Computed values

When the band of the antisymmetric deformation of CH3 bonded to N (the lower in wavenumber of 2 such; one mode per cell) at the reacting site before the step O-Hf(NEtMe)(OH)2* + H2O → O-Hf(OH)3* + HNEtMe (earlier: Hf(NEtMe)4 binds at O-H and loses NEtMe as HNEtMe, then H2O replaces the grafted group's NEtMe with OH, releasing HNEtMe (twice)) on α-cristobalite SiO2(101) with 4.9 single silanols per nm² (1.6 nm² cell) is calculated with GGA-PBEsol (remark: not checked against measurements; rough, from few k-points), the in-plane IR intensity per cell (x + y) is 5.9 km/mol.
We ran HSE06-D3(BJ)//r²SCAN+rVV10 on the reaction OH* + EtOH → OEt* + H2O (surface group's replacement) on hydroxylated monoclinic HfO2(-111) surface bearing 2.3 terminal OH and 2.3 bridging OH per nm² (cell area 1.31 nm²) (remark: the saddle covers only part of the step) and found that its theoretical transition-state bandgap of the thin slab with surface states included is 5.46 eV.
When a substitutional Ta impurity at the Al site in α-alumina (charge +1, spin 1/2, about C1 symmetry, nucleus: Al with 6 O at 1.84 to 1.98 Å, 3.29 Å from the atom with the most spin) is calculated with PBEsol on HSE06 geometries (remark: the isotropic part lacks core polarization), the a_iso(²⁷Al) is 27.7 MHz and the axial part b of the aluminum-27 hyperfine interaction (A∥ = A_iso + 2b) is 1.41 MHz.